DFT results

CsCuCdS₂ (Cmme) was studied in DFT (r2SCAN), where its static dielectric constant equals 11. MgZnIn₂F₆ (Fm-3m) was studied in DD-PBE0, where its calculated band gap E_g equals 4.4 eV. Within hybrid DFT (HSE06), Ti₂NbCuAl₄ (Pmmm) (remark: doubtful: it includes the strain energy of another functional's geometry) is found to have a formation energy of -0.4 eV per atom. Ni₂Ge (P6₃/mmc) was studied in DFT (LDA), where its lowest optical phonon frequency at Γ (imaginary shown as negative) equals 99.20 cm^-1. Within DFT (r2SCAN), CaSiTeO6 (P-6c2) (+4.5% uniaxial strain along [0001]) is found to have a volume of 12 Å³/atom. W₂RuCu (Cmmm) was studied in hybrid DFT (HSE06), where its formation energy equals 0.3 eV per atom. Within DFT (r2SCAN), ScPdCuGe₂ (I-4m2) is found to have a lowest optical phonon frequency at Γ (imaginary shown as negative) of 91.50 cm^-1. Within DFT (r2SCAN), Ti2ZnGe (I4/mmm) is found to have a formation energy of -0.4 eV per atom. Within DFT (r2SCAN), SnGe₅ (Imm2) ((010) in-plane biaxial strain of +1.5%) is found to have a cell parameter a of 4.179 Å, a lattice parameter b of 12.28 Å, a c of 5.922 Å, a density of 5.266 g/cm^3, a nearest-neighbor distance averaged over all atoms of 2.499 Å and a minimum first-shell coordination distance d_min of Ge of 2.470 Å. Within PET-OMAD-S (machine-learned potential), LaFe2Ge2 (I4/mmm) is found to have a lowest optical phonon frequency at Γ (imaginary shown as negative) of 99.66 cm^-1. Within PET-OMat-S (machine-learned potential), TaNb₃AsBi₃ (Pmm2) is found to have a formation energy of 0.2 eV per atom. BaRu₂Cd (R-3m) was studied in DFT (r2SCAN), where its volume equals 26 Å³/atom. BaSr3O4 (Pm-3m) (+2% biaxial strain in the (001) plane) was studied in hybrid DFT (HSE06), where its volume equals 19 Å³/atom. Within DFT (r2SCAN), ZnHg₄Te₅ (R3m) is found to have a lowest optical phonon frequency at Γ (imaginary shown as negative) of 16.79 cm^-1, an orientation-averaged phonon thermal conductivity at 300 K of 0.917 W/(m K), a κ_ph(300 K) perpendicular to the c axis of 1.020 W/(m K) and an isotopically pure lattice thermal conductivity κ_pure at 300 K, averaged over x, y and z of 0.920 W/(m K). Hf₄GaGeC₂ (P-6m2) was studied in DFT-PBEsol, where its bulk elastic modulus equals 158 GPa. InZn2 (R-3m) was studied in DFT-PBEsol, where its volume equals 20 Å³/atom. Within hybrid DFT (HSE06), Ba₂ZnF₆ (P-3m1) is found to have a calculated band gap E_g of 8.3 eV. Within B3PW91, Al2CO (R-3m) (at 3 GPa) is found to have a calculated band gap E_g of 2.3 eV. CdSb₂ (I4₁22) was studied in DFT (r2SCAN), where its calculated band gap E_g equals 0.2 eV. Within PET-OMAD-S+D3(BJ) (machine-learned potential), Cs₂SnCl₂I₂ (I4/mmm) is found to have a formation energy of -1.6 eV per atom. Within DFT (r2SCAN), BaSrMo₂O₈ (Pm) is found to have a maximum phonon frequency at Γ (simulation cell) of 924.1 cm^-1 and an energy relative to the composition-weighted average of BaMoO₄ and SrMoO₄ in their P21/m forms of 11.27 meV per atom. VFeCoGa (F-43m) was studied in DFT (LDA), where its net spin moment equals 0.2 μ_B/atom. Within DFT-PBEsol, Cd2HgS3 (P63mc) is found to have a volume of 25 Å³/atom. Within HSE12s, Cd3Zn2Se3STe (Cm) is found to have a calculated E_g^dir of 1.387 eV.